{"formula": "Ce-substituted Pbca ZrO2 (antipolar orthorhombic), Ce/(all cations) = 12.5%", "case": "polar-phase (111) in-plane lattice, ε∥ = -2%, this phase in its lowest-energy epitaxial orientation, single quasirandom Zr28Ce4O64 supercell", "xc": "r2SCAN+rVV10", "effective coordination number of Ce": 6.8, "mean bond length of Ce [Å]": 2.258, "effective coordination number of Zr": 6.8, "mean bond length of Zr [Å]": 2.142, "effective coordination number of O": 3.4, "mean bond length of O [Å]": 2.151}
{"formula": "antipolar orthorhombic (Pbca) Hf0.5Zr0.5O2 with Ce on 12.5% of the cation sites", "case": "clamped to the polar phase's (001) plane at -2% biaxial strain, in its own lowest orientation, one quasi-random Hf14Zr14Ce4O64 cell", "xc": "r2SCAN+rVV10", "effective coordination number of Ce": 6.8, "mean bond length of Ce [Å]": 2.266, "effective coordination number of Hf": 6.8, "mean bond length of Hf [Å]": 2.139, "effective coordination number of Zr": 6.8, "mean bond length of Zr [Å]": 2.152}